DFT results

With HSE06, we obtain for a gallium dopant on a germanium site in rutile GeO₂ [P4₂/mnm] (charge 0, spin 1/2, about Cs symmetry, nucleus: O with 3 Ge at 1.87 to 1.93 Å, 2.6 Å from the atom with the most spin, mean of 2 alike) a net p-electron spin within the atom's projector augmented-wave sphere of 0.023 electrons.
With rev-vdW-DF2, we obtain for an ordered monolayer of the carboxylic acid C5H10O2 (R-COOH → RCOO* + ½ H2, R = butyl) on clean copper (110) surface (4.46 molecules per nm², 2 per cell) (remark: this kind of calculation missed its lab check; such changes were mostly too negative; a thicker slab binds a little more weakly) a WF shift vs. uncoated substrate of -0.35 eV.
Calculations on the reaction HI* → H* + I* on Mo(110) precovered with 2.3 acac per nm² (1.75 nm² cell, acac: acetylacetonate) with harmonic transition-state theory on RPBE//rev-vdW-DF2 (remark: the layer has a lower arrangement that the search missed; the saddle is mainly another motion than the bond's breaking; the reactant is unbound in this method, so this means little) yield a log10 of the forward rate coefficient in s⁻¹ at 200 °C of 7.2, a log10 of the forward rate coefficient in s⁻¹ at 300 °C of 8.2 and a log10 of the forward rate coefficient in s⁻¹ at 400 °C of 8.9.
Calculations on an O atom (bonded to 2 In and 1 Ga; 3.56 Å from the defect) at an O vacancy with one H 2.9 Å away (charge -1; as H on metal; the missing O was bonded to 1 In and 2 Ga; the metals nearest to the vacant site are Ga at 1.4 Å, Ga at 1.6 Å, In at 2.2 Å, Ga at 2.8 Å and Ga at 3.5 Å) in amorphous In-Ga-Zn-O (In:Ga:Zn = 2:3:1) with LAK on r2SCAN geometries (remark: such values missed their lab check; a learned potential made the glass; metals trap two of the electrons, and in HSE06 such forms are almost never as stable as charge +1) yield a ¹⁷O quadrupolar coupling constant C_Q of 4.86 MHz.
With harmonic transition-state theory on r2SCAN+rVV10//rev-vdW-DF2, we obtain for the reaction SiH3CH3* → SiH2CH3* + H* on Si-terminated CoSi2(111) precovered with 6.3 CH2CHCH2 per nm² (1.12 nm² cell) (remark: the same calculation in rev-vdW-DF2 missed its lab check on clean surfaces' barriers; the surface itself rearranges; the layer rearranges into a higher form than its reference, and a lower one may exist; the search may have missed a lower arrangement of the layer; no saddle was found on the path) a 300 °C reverse rate constant per site at unit coverages, log10(k/s⁻¹) of -1.5.
With rev-vdW-DF2, we obtain for the band of the symmetric C-H stretch of CH3 bonded to C (2 modes per cell) at the reacting site after the step O-H* + GaEt3 → O-GaEt2* + C2H6 on (1̄11) facet of monoclinic HfO₂ hydroxylated to 2.3 terminal and 2.3 bridging OH sites per nm² (1.3 nm² cell) (remark: such values missed their lab check in r2SCAN+rVV10; the product may have lower forms) an ω_harm (intensity-weighted mean) of 2899 cm^-1.
Calculations on the nitrogen interstitial neighboring a vacancy on the tantalum sublattice in tetragonal Al3 Ta1 [I4/mmm] (D022 structure) with r2SCAN + defect scattering theory (remark: not checked against measurements; only the initial slope, as a whole at.% may add far less; spin-orbit coupling would change it) yield an average residual resistivity per at.% over crystal directions, dilute limit of 115 μΩ cm per at.%, a Δρ0,a/c in the dilute limit of 133 μΩ cm per at.% and a dilute-limit defect resistivity per at.% for current along c of 79.6 μΩ cm per at.%.
Calculations on N on O's site in cubic Sc2O3 [Ia-3] (charge +4, C1 symmetry, local vibrational mode: the highest of 2) with RPBE at r2SCAN's lattice (remark: its lab check passed, but had no case like this) yield a harmonic vibrational frequency of 1065 cm^-1.
Calculations on a copper dopant on a gallium site in Ga1 N1 (neutral, 2 unpaired electrons, 1e20 defects/cm³, averaged over directions) with r2SCAN + T-matrix and Boltzmann transport (remark: this method missed its lab check; leaves out scattering by the defect's spin or reorientation; rough, as its electronic state depends on the k-points) yield a lattice contribution to the thermal conductivity at 200 K of 161 W/mK, a lattice contribution to the thermal conductivity at 400 K of 94.8 W/mK and a lattice contribution to the thermal conductivity at 600 K of 69.3 W/mK.
Calculations on the reaction HfBr3* + F* + HBr(g) → HfBr4* + HF(g) at the added Hf atom (originally bonded to 6 F) on HfF₄(100) with an extra HfF₄ formula unit (1.52 nm² cell) with RPBE//r2SCAN+rVV10 (remark: not checked against measurements; a state may be metastable) yield a ΔE_uptake of the ligand of 0.05 eV.
Calculations on the reaction Rh(MeCp)(chd)* + O* → Rh(MeCp)* + cyclo[CH(O)CHCH2CH2CHCH]* on Rh(211) precovered with 7.9 O per nm² (1.78 nm² cell, chd: 1,3-cyclohexadiene) with r2SCAN+rVV10//rev-vdW-DF2 (remark: the same calculation in rev-vdW-DF2 missed its lab check on clean surfaces' barriers; the layer rearranges into a higher form than its reference, and a lower one may exist; an adsorbate's ring lies on the surface, and has nearly left its metal; the energy of spin polarization is rev-vdW-DF2's; the barrier may be too low, as DFT didn't follow the whole path; an earlier saddle may be higher; the slab's lower magnetic state isn't used) yield an E_act vs. separately adsorbed reactants of 1.21 eV.
Calculations on a 2-atom Mg cluster on monolayer 1T-HfS2 (lowest form found, unreacted with the surface) with PBEsol (remark: the same calculation in r2SCAN+rVV10 missed its lab check) yield an Eb = [n E_adatom/slab − E_cluster/slab − (n − 1) E_slab]/n of -0.26 eV, a ΔE for detaching one adatom to infinite separation on the surface of -0.53 eV, an energy per atom above the bulk-metal reference of 0.23 eV and an Eb/n relative to isolated gas-phase atoms (positive = bound) of 1.49 eV.